Simulation summary

Compound & Symmetry & Method & Remark & Result & experiment \\
\hline
SrPt$_3$Si$_2$ & P6/mmm & PBEsol & without LO-TO splitting & maximum zone-center phonon frequency (no LO-TO splitting) 384 cm⁻¹ & - \\
MgWRu$_2$ & P4/mmm & optB88-vdW & doubtful: it includes the strain energy of another functional's geometry & formation energy per atom -0.13 eV atom⁻¹ & - \\
Cu$_2$HgTiSSe$_3$ & Cm & PET-MAD-S 1.6 (machine-learned potential) & - & lowest zone-center optical phonon frequency (negative if imaginary) 36.88 cm⁻¹ & - \\
GeSi$_7$C$_8$ & R3m & r2SCAN & - & volumetric mass density 3.602 g/cm^3; mean nearest-neighbour distance 1.890 angstrom; lattice parameter along the a axis 3.098 angstrom; c 60.80 angstrom; average distance from the Ge site to its 4 nearest neighbors 1.939 angstrom & - \\
Nb$_2$GeC MAX phase & - & optB88-vdW & without LO-TO splitting & maximum zone-center phonon frequency (no LO-TO splitting) 608 cm⁻¹ & - \\
Hf$_2$TiS$_3$Se$_3$ & P3m1 & optPBE-vdW & - & formation energy per atom -1.47 eV atom⁻¹ & - \\
Al$_4$SiO$_8$ & C2/m & HSE06 & - & calculated energy band gap 6.63 eV & Al4SiO8 (mullite, Pbam): band gap = 7.7 eV (single crystal, electron energy loss) \\
Ba$_2$YK$_5$S$_6$ & C2/m & PBEsol & - & lowest zone-center optical phonon frequency (negative if imaginary) -50.69 cm⁻¹; relative permittivity ε$_r$ (electronic contribution, averaged over directions) 4.018; orientationally averaged refractive index in the long-wavelength limit 2.005 & - \\
Ra2YPO6 & Fm-3m & BEEF-vdW & - & volume 13.8 Å^3/atom & - \\
In2Al5As4Sb3 & R3m & LDA & - & formation energy per atom -0.27 eV atom⁻¹ & - \\
BeZn$_3$SeTe$_3$ & R3m & PBEsol & - & volume 25.2 Å^3/atom & - \\
WRu5N3 & P3m1 & vdW-DF2 & - & formation energy per atom 0.43 eV atom⁻¹ & - \\